Calculated properties

Q: What does r2SCAN ΔSCF on r2SCAN+rVV10 geometries give for a surface Ru atom (bonded to 6 Al and 4 Ru, and to Cl of the adsorbate; 0.1 Å above the adsorbate-free surface's top heavy atom) beside intact adsorbed HCl on bare RuAl(110) (coverage 1.00 per nm²) (remark: its lab check passed, but had no case like this; at best metastable, as a reacted form is lower)?
A: The EB(Ru 3d5/2) − EB(substrate Ru 3d5/2) is 0.06 eV, the initial-state component of the Ru 3d5/2 binding energy shift with respect to the substrate line is 0.18 eV and the relaxation contribution to the Ru 3d5/2 chemical shift with respect to the substrate peak is -0.12 eV.